First-principles data

Ti$_5$Si in R32 by DFT (r2SCAN) => principal EFG component V$_{zz}$ at the Si site -3.17 ×10²¹ V/m², η$_Q$(Si) 0.00
AlZn$_2$Rh$_4$Mg in P4/mmm by DFT (r2SCAN) => principal EFG component V$_{zz}$ at the Mg site 0.06 ×10²¹ V/m², η$_Q$(Mg) 0.00, absolute value of eQV_zz/h at the magnesium nucleus 0.304 MHz, highest NQR transition frequency for Mg 0.091 MHz, principal EFG component V$_{zz}$ at the Rh site 0.48 ×10²¹ V/m², η$_Q$(Rh) 0.64